Computed values

| Compound | Case | Method | Remark | Reaction barrier referenced to the separately adsorbed reactants [eV] |
|---|---|---|---|---|
| cyclo[CCCH2CH2CHCHCH2CH2]_ad + O_ad → cyclo[CCCH2CH2CCHCH2CH2]_ad + OH_ad on the (100) surface of Ir | - | rev-vdW-DF2 | this method missed its lab check | 1.07 |
| the reaction Rh(CH2CHCHCH2)(Cp)* + O* → Rh(CH2CHCHCH)(Cp)* + OH* on Rh(100) | - | optB88-vdW//rev-vdW-DF2 | the same calculation in rev-vdW-DF2 missed its lab check; an adsorbate's ring lies on the surface, and has nearly left its metal | 1.30 |
| the reaction Ru(CH2CHCH2)2(cod)* + O* → Ru(CH2CHCH2)2* + cyclo[CH(O)CH2CH2CHCHCH2CH2CH]* on Ru(0001) precovered with 7.5 O per nm² | 1.59 nm² cell, cod: 1,5-cyclooctadiene | RPBE//rev-vdW-DF2 | only an estimate, as no saddle converged | 4.11 |
| reaction Al(C2H5)* + H* → Al* + C2H6* on Al/Cu-terminated η2-CuAl(001) (axes b < c < a) | - | rev-vdW-DF2 | this method missed its lab check; a lower minimum lies just before the saddle | 1.24 |